| Compound | Space group | Case | Method | Electron affinity χ [eV] |
|---|---|---|---|---|
| Cu2HgSiS3Se | Cm | (010) surface, 3.9 Å film | hybrid DFT (HSE06) | 4.13 |
| GaAl3BAs5 (11-20) | R3m | 3.9 Å thick film | HSEsol | 3.67 |